First-principles data

Formula, Symmetry, Functional, Volume [Å³/atom]
In1 Ir1 La3, "Cmmm, orthorhombic", DFT-r2SCAN, 30.7
LaNi3Pt2, Cmmm, DFT-r2SCAN, 15.8
ordered Cs1.5Li0.5US3, "C2/m, monoclinic", r²SCAN+rVV10, 28.8
Ba2SrCa6, C2/m, DFT-r2SCAN, 49.7
Ba8 I4 N1 P3, "R-3m, rhombohedral", r²SCAN+rVV10, 37.8
Mg1 P1 Rh1, "Pnma, orthorhombic", DFT-r2SCAN, 14.7
CaAsP2, P-1, DFT-r2SCAN, 21.3
Fe2 Hf3, "P4/mmm, tetragonal", DFT-r2SCAN, 16.8
Ca1 Cl9 Hg2 Rb3, "P-3m1, trigonal", r²SCAN+rVV10, 29.4
SrCa2CuF8, P-1, r²SCAN+U, 13.8
Ag1 In1 Y3, "Cmcm, orthorhombic", DFT-r2SCAN, 27.1
ordered Cs0.6Rb0.4Br, "C2/m, monoclinic", r²SCAN+rVV10, 44.2